PBEsol (partly with r²SCAN force constants) + T-matrix and Boltzmann transport run on alpha-Al2O3 (R-3c), Hf on Al's site, neutral, 1 unpaired electron, 1e20 defects/cm³ (remark: the same calculation in r2SCAN missed its lab check; leaves out scattering by the defect's spin or reorientation; the force constants are rough; sensitive to a small gap between the defect's levels) finished: mean defect-induced phonon scattering rate at 2 THz = 6.5 ns⁻¹, mean defect-induced phonon scattering rate at 3 THz = 300 ns⁻¹, mean defect-induced phonon scattering rate at 4 THz = 310 ns⁻¹, mean defect-induced phonon scattering rate at 6 THz = 75 ns⁻¹, mean defect-induced phonon scattering rate at 8 THz = 89 ns⁻¹, mean defect-induced phonon scattering rate at 12 THz = 130 ns⁻¹
PBEsol (partly with r²SCAN force constants) + T-matrix and Boltzmann transport run on 4H-carborundum (No. 186), Mo_Si, 4H structure, k site of the Si sublattice, defect charge +2, 1e20 defects per cm³, phonon-carrier scattering excluded (remark: the same calculation in r2SCAN missed its lab check on dopants that give free carriers; the defect's scattering is probably a little low; from a small supercell, whose images affect the defect strongly) finished: mean defect-induced phonon scattering rate at 2 THz = 0.98 ns⁻¹, mean defect-induced phonon scattering rate at 3 THz = 8.1 ns⁻¹, mean defect-induced phonon scattering rate at 4 THz = 110 ns⁻¹, mean defect-induced phonon scattering rate at 6 THz = 240 ns⁻¹, mean defect-induced phonon scattering rate at 8 THz = 100 ns⁻¹, mean defect-induced phonon scattering rate at 12 THz = 95 ns⁻¹
PBEsol (partly with r²SCAN force constants) + T-matrix and Boltzmann transport run on diamond (carbon), Si_C, uncharged defects, concentration 1×10^20 cm^-3 (remark: the same calculation in r2SCAN missed its lab check) finished: mean defect-induced phonon scattering rate at 4 THz = 0.17 ns⁻¹, mean defect-induced phonon scattering rate at 6 THz = 0.96 ns⁻¹, mean defect-induced phonon scattering rate at 8 THz = 4.0 ns⁻¹, mean defect-induced phonon scattering rate at 12 THz = 110 ns⁻¹, mean defect-induced phonon scattering rate at 16 THz = 150 ns⁻¹, mean defect-induced phonon scattering rate at 24 THz = 79 ns⁻¹
PBEsol (partly with r²SCAN force constants) + T-matrix and Boltzmann transport run on beta-Ga2O3 (C2/m), interstitial Fe, charge +1, 3 unpaired electrons, no free-carrier scattering, 1e20 defects/cm³ (remark: the same calculation in r2SCAN missed its lab check on dopants that give free carriers; the defect's scattering is probably a little low; leaves out scattering by the defect's spin or reorientation; the longest shear waves are probably too slow; rough, as an atom is too loosely held to be harmonic) finished: mean defect-induced phonon scattering rate at 1 THz = 9.5 ns⁻¹
PBEsol (partly with r²SCAN force constants) + T-matrix and Boltzmann transport run on IGZO (No. 160), Er_Ga, ordered approximant, 1×10²⁶ neutral defects/m³ (remark: the same calculation in r2SCAN missed its lab check; the real, disordered material conducts heat much less well) finished: mean defect-induced phonon scattering rate at 0.5 THz = 0.017 ns⁻¹, mean defect-induced phonon scattering rate at 1 THz = 0.35 ns⁻¹, mean defect-induced phonon scattering rate at 1.5 THz = 3.0 ns⁻¹, mean defect-induced phonon scattering rate at 2 THz = 29 ns⁻¹, mean defect-induced phonon scattering rate at 3 THz = 61 ns⁻¹, mean defect-induced phonon scattering rate at 4 THz = 32 ns⁻¹